We ran r2SCAN meta-GGA on Hf₂VPt in No. 123 and found that its ε_2 at 3 eV excluding the intraband (Drude) term is 15 and its ε_2 at 5 eV excluding the intraband (Drude) term is 10.
We ran r2SCAN meta-GGA on Zr2Ni2Zn in P4/mbm and found that its ε_2 at 0.5 eV excluding the intraband (Drude) term is 76, its ε_2 at 0.75 eV excluding the intraband (Drude) term is 56, its ε_2 at 1 eV excluding the intraband (Drude) term is 42, its ε_2 at 1.25 eV excluding the intraband (Drude) term is 31, its ε_2 at 1.5 eV excluding the intraband (Drude) term is 25 and its ε_2 at 2 eV excluding the intraband (Drude) term is 19.
When Mg₃Ga₂Al₃ in No. 194 is calculated with r2SCAN meta-GGA, the ε_2 at 3 eV excluding the intraband (Drude) term is 11 and the ε_2 at 5 eV excluding the intraband (Drude) term is 2.4.
When Mg₅Rh₂ in No. 72 is calculated with r2SCAN meta-GGA, the ε_2 at 0.5 eV excluding the intraband (Drude) term is 46, the ε_2 at 0.75 eV excluding the intraband (Drude) term is 38, the ε_2 at 1 eV excluding the intraband (Drude) term is 40, the ε_2 at 1.25 eV excluding the intraband (Drude) term is 33, the ε_2 at 1.5 eV excluding the intraband (Drude) term is 23 and the ε_2 at 2 eV excluding the intraband (Drude) term is 16.
We ran r²SCAN+rVV10 on AgSn₂GeTe₄ in No. 10 and found that its ε_2 at 3 eV excluding the intraband (Drude) term is 20 and its ε_2 at 5 eV excluding the intraband (Drude) term is 3.5.
When Sc4GeSbTe2 in P2/m is calculated with r2SCAN meta-GGA, the ε_2 at 0.5 eV excluding the intraband (Drude) term is 1.1, the ε_2 at 0.75 eV excluding the intraband (Drude) term is 2.0, the ε_2 at 1 eV excluding the intraband (Drude) term is 6.3, the ε_2 at 1.25 eV excluding the intraband (Drude) term is 10, the ε_2 at 1.5 eV excluding the intraband (Drude) term is 12 and the ε_2 at 2 eV excluding the intraband (Drude) term is 14.
When LuNbB₄ in No. 191 is calculated with r2SCAN meta-GGA, the ε_2 at 0.5 eV excluding the intraband (Drude) term is 19, the ε_2 at 0.75 eV excluding the intraband (Drude) term is 27, the ε_2 at 1 eV excluding the intraband (Drude) term is 32, the ε_2 at 1.25 eV excluding the intraband (Drude) term is 28, the ε_2 at 1.5 eV excluding the intraband (Drude) term is 25 and the ε_2 at 2 eV excluding the intraband (Drude) term is 22.
We ran r2SCAN meta-GGA on HfRh in Pnma and found that its ε_2 at 0.5 eV excluding the intraband (Drude) term is 68, its ε_2 at 0.75 eV excluding the intraband (Drude) term is 58, its ε_2 at 1 eV excluding the intraband (Drude) term is 37, its ε_2 at 1.25 eV excluding the intraband (Drude) term is 26, its ε_2 at 1.5 eV excluding the intraband (Drude) term is 21 and its ε_2 at 2 eV excluding the intraband (Drude) term is 18.
We ran r2SCAN meta-GGA on SrMgGaAl₂ in No. 44 and found that its ε_2 at 0.5 eV excluding the intraband (Drude) term is 16, its ε_2 at 0.75 eV excluding the intraband (Drude) term is 20, its ε_2 at 1 eV excluding the intraband (Drude) term is 21, its ε_2 at 1.25 eV excluding the intraband (Drude) term is 23, its ε_2 at 1.5 eV excluding the intraband (Drude) term is 26 and its ε_2 at 2 eV excluding the intraband (Drude) term is 28.
We ran r2SCAN meta-GGA on CoPd₃Pt₄ in No. 139 and found that its ε_2 at 3 eV excluding the intraband (Drude) term is 13 and its ε_2 at 5 eV excluding the intraband (Drude) term is 4.5.
When Nb₃Ru₄Zn in No. 139 is calculated with r2SCAN meta-GGA, the ε_2 at 3 eV excluding the intraband (Drude) term is 31 and the ε_2 at 5 eV excluding the intraband (Drude) term is 13.
When Ta₂Se in No. 129 is calculated with r²SCAN+rVV10, the ε_2 at 3 eV excluding the intraband (Drude) term is 12 and the ε_2 at 5 eV excluding the intraband (Drude) term is 9.6.
When Ba₄CaAl₅Sn in No. 187 is calculated with r2SCAN meta-GGA, the ε_2 at 0.5 eV excluding the intraband (Drude) term is 13, the ε_2 at 0.75 eV excluding the intraband (Drude) term is 13, the ε_2 at 1 eV excluding the intraband (Drude) term is 34, the ε_2 at 1.25 eV excluding the intraband (Drude) term is 26, the ε_2 at 1.5 eV excluding the intraband (Drude) term is 27 and the ε_2 at 2 eV excluding the intraband (Drude) term is 20.
We ran r2SCAN meta-GGA on IrPtZn₅ in No. 123 and found that its ε_2 at 3 eV excluding the intraband (Drude) term is 9.8 and its ε_2 at 5 eV excluding the intraband (Drude) term is 5.7.
We ran r2SCAN meta-GGA on BaCa₂Mg₃ in No. 123 and found that its ε_2 at 3 eV excluding the intraband (Drude) term is 5.2 and its ε_2 at 5 eV excluding the intraband (Drude) term is 2.2.
We ran r2SCAN meta-GGA on BaInSn in No. 187 and found that its ε_2 at 3 eV excluding the intraband (Drude) term is 13 and its ε_2 at 5 eV excluding the intraband (Drude) term is 6.3.
When Sr₄In₃ in No. 148 is calculated with r2SCAN meta-GGA, the ε_2 at 0.5 eV excluding the intraband (Drude) term is 81, the ε_2 at 0.75 eV excluding the intraband (Drude) term is 66, the ε_2 at 1 eV excluding the intraband (Drude) term is 40, the ε_2 at 1.25 eV excluding the intraband (Drude) term is 25, the ε_2 at 1.5 eV excluding the intraband (Drude) term is 17 and the ε_2 at 2 eV excluding the intraband (Drude) term is 11.
When Sr2CaPd4In3 in P-4m2 is calculated with r2SCAN meta-GGA, the ε_2 at 0.5 eV excluding the intraband (Drude) term is 74, the ε_2 at 0.75 eV excluding the intraband (Drude) term is 40, the ε_2 at 1 eV excluding the intraband (Drude) term is 30, the ε_2 at 1.25 eV excluding the intraband (Drude) term is 21, the ε_2 at 1.5 eV excluding the intraband (Drude) term is 14 and the ε_2 at 2 eV excluding the intraband (Drude) term is 9.2.
When Sc2TiCu in P4/mmm is calculated with r2SCAN meta-GGA, the ε_2 at 3 eV excluding the intraband (Drude) term is 8.7 and the ε_2 at 5 eV excluding the intraband (Drude) term is 5.7.
When MgIrZn₂ in No. 225 is calculated with r2SCAN meta-GGA, the ε_2 at 3 eV excluding the intraband (Drude) term is 9.0 and the ε_2 at 5 eV excluding the intraband (Drude) term is 4.9.
We ran r2SCAN meta-GGA on ScGe₂ in No. 141 and found that its ε_2 at 0.5 eV excluding the intraband (Drude) term is 83, its ε_2 at 0.75 eV excluding the intraband (Drude) term is 45, its ε_2 at 1 eV excluding the intraband (Drude) term is 33, its ε_2 at 1.25 eV excluding the intraband (Drude) term is 29, its ε_2 at 1.5 eV excluding the intraband (Drude) term is 23 and its ε_2 at 2 eV excluding the intraband (Drude) term is 18.
When Ca₂Pd₂Au₁₅ in No. 166 is calculated with r2SCAN meta-GGA, the ε_2 at 0.5 eV excluding the intraband (Drude) term is 43, the ε_2 at 0.75 eV excluding the intraband (Drude) term is 27, the ε_2 at 1 eV excluding the intraband (Drude) term is 20, the ε_2 at 1.25 eV excluding the intraband (Drude) term is 18, the ε_2 at 1.5 eV excluding the intraband (Drude) term is 19 and the ε_2 at 2 eV excluding the intraband (Drude) term is 13.
When Ca2La2RhPt2 in C2/m is calculated with r2SCAN meta-GGA, the ε_2 at 3 eV excluding the intraband (Drude) term is 8.6 and the ε_2 at 5 eV excluding the intraband (Drude) term is 7.0.
When Nb₄AuC₂Sb in No. 187 is calculated with r2SCAN meta-GGA, the ε_2 at 3 eV excluding the intraband (Drude) term is 19 and the ε_2 at 5 eV excluding the intraband (Drude) term is 11.